DFT results

L12 LuPt<sub>3</sub> (NSP calculation) was studied in r2SCAN, where its ΔH<sub>f</sub> equals -1.12 eV per atom.